Q: What does hybrid DFT (HSE06) give for a neutral Ga-on-In antisite (site 5 of 5) in In5Ga2As7 [P1] (28-atom cell, from the pure elements) (remark: doubtful: it includes the strain energy of another functional's geometry)?
A: The defect formation enthalpy ΔHf is -0.15 eV.

Q: What does DFT (r2SCAN) give for the (100) face of TiPd₇ [I4/mmm, no. 139] (thickness t = 7.7 Å)?
A: The mean distance to the closest neighbouring atom is 2.632 Å, the slab thickness between the outermost nuclei is 5.989 Å and the shortest interatomic distance d_min is 2.520 Å.

Task: estimate the DFT-PBEsol result for the P_Ge defect (site 1 of 6) in SnGe₁₁ [P4̄m2, no. 115] (substitution level 1/44) (remark: doubtful).
Answer: ΔE_sub 0.33 eV

Q: What does DFT (r2SCAN) give for the (010) surface of Sc5TiAs6 [C2/m] (5.7 Å film)?
A: The vacuum work function is 3.81 eV.

Task: estimate the r2SCAN+D3(BJ) result for Cd₅HgO₆ [C2/m, no. 12].
Answer: crystallographic density Dx 8.962 g cm⁻³, mean distance to the closest neighbouring atom 2.332 Å, a 5.806 Å, b-axis lattice constant 10.03 Å, c-axis length 5.803 Å and angle between the a and c axes of the conventional cell 109.7 deg

Task: estimate the DFT (r2SCAN) result for Tl₅Se₂I [I4/mcm, no. 140].
Answer: a 8.763 Å and c-axis length 13.88 Å

Q: What does DFT (r2SCAN) give for a neutral P vacancy (site 6 of 6) in In2Ga2P3As [Pm] (32-atom cell, from the pure elements)?
A: The defect formation enthalpy ΔHf is 2.62 eV.

Task: estimate the hybrid DFT (HSE06) result for the (11-20) surface of Ca2MgS3 [P-3m1] (9.7 Å film).
Answer: surface energy 0.92 J/m²

Q: What does rVV10 give for a two-dimensional structure of Hf₂VS₄Se₂ [C2/m, no. 12] (2L)?
A: The vacuum work function is 5.92 eV.

Task: estimate the PET-MAD-S 1.6 (machine-learned potential) result for BaZn₂ [Imma, no. 74].
Answer: V/N 25.6 Å^3/atom

Task: estimate the DFT (r2SCAN) result for the Hg_Al defect (next to 6 Al and 6 Co) in Co₂Al₅ [P6₃/mmc, no. 194] (substitution level 1/20).
Answer: electronic density of states near the Fermi level (within about 0.4 eV) 0.330 states/eV per atom

Task: estimate the DFT (r2SCAN) result for the (0001) surface of SiGe [P-6m2] (12.9 Å film, hydrogen-capped).
Answer: ionization potential 4.49 eV

Q: What does hybrid DFT (HSE06) give for the (101) face of Ca₄InSb [P4/mmm, no. 123] (thickness t = 12.9 Å) (remark: doubtful: this k-mesh is coarse for a metal)?
A: The ionization potential is 2.54 eV.

Q: What does hybrid DFT (HSE06) give for the (110) face of HfZr₅Ru₄ [P4/mmm, no. 123] (thickness t = 4.6 Å)?
A: The vacuum work function is 3.84 eV.

Q: What does vdW-DF3-opt1 give for Pb₄SSeTe₂ [Cm, no. 8] (remark: doubtful)?
A: The electron effective mass is 0.12 mₑ.

Q: What does DFT (r2SCAN) give for As substituting for Se (site 3 of 3) in MgCd3Se3Te [P3m1] (1 in 12)?
A: The a is 4.363 Å, the c-axis length is 14.43 Å, the avg. dopant–NN distance (4 neighbors) is 2.586 Å and the change in cell volume per atom is -0.335 %.

Task: estimate the DFT-PBEsol result for the (100) surface of Ti2Ru [I4/mmm] (4.6 Å film).
Answer: electronic density of states near the Fermi level (within about 0.2 eV) 1.476 states/eV per atom

Task: estimate the PET-MAD-S 1.6 (machine-learned potential) result for Zr3SeS [Cmcm].
Answer: isotropic aggregate VS 2.672 km s⁻¹ and Debye temperature from elastic wave velocities 319.6 K

Task: estimate the HLE17 result for a (100) film of FePt2Ni (about 9 Å thick).
Answer: vacuum work function 5.47 eV

Q: What does PET-OMat-S (machine-learned potential) give for the Te_Sb defect (site 2 of 4) in CdGa₄Sb₄Se [Cm, no. 8] (substitution level 1/12)?
A: The ΔE_sub is -0.14 eV.

Q: What does DFT-PBEsol give for the (110) face of Ru₃Pt₅ [P4/mmm, no. 123] (thickness t = 7.7 Å) (remark: doubtful)?
A: The electronic density of states near the Fermi level (within about 0.2 eV) is 1.389 states/eV per atom.

Q: What does DFT (r2SCAN) give for SrPb4Se5 [Immm]?
A: The computed E_gap is 1.25 eV.

Task: estimate the hybrid DFT (HSE06) result for Co substituting for Cu (site 6 of 6) in Cu11Sb3 [Pm] (1 in 22).
Answer: electronic density of states near the Fermi level (within about 0.4 eV) 0.177 states/eV per atom, spin polarization near the Fermi level -2.26 % and max. atomic spin moment ms 1.966 μB

Q: What does HSEsol give for the (100) surface of LaMnFeSi2 [I-4m2] (5.9 Å film)?
A: The vacuum work function is 3.77 eV.

Task: estimate the DFT-PBEsol result for the (010) face of FePd₂Ni₆ [C2/m, no. 12] (thickness t = 7.1 Å).
Answer: surface energy 2.44 J/m²

Q: What does PBEsol+DMFT give for the (010) face of FeBi₂HfO₆ [P2₁/c, no. 14] (thickness t = 12.0 Å)?
A: The largest long-lived d-shell local moment in the paramagnetic state is 3.845 μB and the maximum instantaneous local moment of a d shell is 3.874 μB.

Task: estimate the EV93 result for InSnI₃ [R3̄, no. 148].
Answer: electron effective mass 0.72 mₑ

Task: estimate the HSE06+D3(BJ) result for Se substituting for S (site 3 of 4) in WSnS4 [P-3m1] (1 in 24) (remark: doubtful: it includes the strain energy of another functional's geometry).
Answer: ΔE_sub 0.33 eV

Task: estimate the BEEF-vdW result for Zr₂TiGeO₈ [C222, no. 21].
Answer: computed largest spacing between adjacent energy levels near the Fermi level 2.808 eV and computed energy gap between occupied and unoccupied states 2.808 eV

Q: What does DFT-PBEsol give for the neutral Va_In defect (site 2 of 2) in In₃AlP₃As [Cm, no. 8] (vs. pure elements, 32 atoms/cell) (remark: doubtful: the cell, or its vacuum, may be too small for this result)?
A: The defect formation enthalpy ΔHf is 3.18 eV.

Task: estimate the DFT (r2SCAN) result for the neutral Va_Si defect in Ca₂PtSi [R3m, no. 160] (periodic cell with 28 atoms).
Answer: electronic density of states near the Fermi level (within about 0.4 eV) 0.613 states/eV per atom

Task: estimate the SevenNet-0 (machine-learned potential) result for a neutral O vacancy (4-fold site) in SrTa2Nb2O6 [P4/mmm] (33-atom cell, from the pure elements).
Answer: defect formation enthalpy ΔHf 5.70 eV